Calculated properties

Sr2P2TeO9 (P-1) | DFT (r2SCAN) | theoretical least direct gap with spin-orbit coupling: 4.10 eV